First-principles data

DFT (r2SCAN) run on GaMoTa9Mg [#158] finished: bulk modulus = 181 GPa
r2SCAN+rVV10 run on SnZn2GeP4 [#82] finished: bulk modulus = 81 GPa
DFT (r2SCAN) run on Ga2Ru4MnGe6 [#98] finished: bulk modulus = 154 GPa
DFT (r2SCAN) run on MoO2F2 [R32] finished: bulk modulus = 10 GPa
DFT (r2SCAN) run on ScGaTeO6 [P42nm] finished: bulk modulus = 199 GPa
DFT (r2SCAN) run on Nb6SiSb [#200] finished: bulk modulus = 184 GPa
DFT (r2SCAN) run on Re3H [#162] finished: bulk modulus = 374 GPa
DFT (r2SCAN) run on RuLuSi3 [#10] finished: bulk modulus = 129 GPa
DFT (PBEsol) run on Rh2Mg2B [#139] finished: bulk modulus = 144 GPa
r2SCAN+rVV10 run on NbSiTe [P4/nmm] finished: bulk modulus = 60 GPa
DFT (r2SCAN) run on Mn6PbBa7O20 [#8] finished: bulk modulus = 102 GPa
DFT (r2SCAN) run on PtOs3SrSb12 [#148] finished: bulk modulus = 106 GPa
r2SCAN+U run on Na2PbNiO4 [P2/m] finished: bulk modulus = 103 GPa
DFT (r2SCAN) run on YWN3 [C2/c] finished: bulk modulus = 72 GPa
r2SCAN+rVV10 run on Sn2Rh3TiZr2Li3Ge [#44] finished: bulk modulus = 142 GPa
DFT (r2SCAN) run on MoGeSi [P3212] finished: bulk modulus = 198 GPa
r2SCAN+rVV10 run on Ga4ZnP4S [#160] finished: bulk modulus = 88 GPa
DFT (r2SCAN) run on bixbyite indium oxide finished: bulk modulus = 169 GPa [experimental value: bulk modulus = 178.9 GPa (cubic)]
DFT (r2SCAN) run on PaB12 [#225] finished: bulk modulus = 247 GPa
DFT (r2SCAN) run on Mn2TiGe [Fm-3m] finished: bulk modulus = 95 GPa
r2SCAN+rVV10 run on TaIn3S2 [#160] finished: bulk modulus = 59 GPa
r2SCAN+rVV10 run on HgTe3 [Im-3m] finished: bulk modulus = 56 GPa
DFT (r2SCAN) run on In2RbCsO3 [#198] finished: bulk modulus = 51 GPa
r2SCAN+U run on Ni3PdPt2O9 [P3c1] finished: bulk modulus = 217 GPa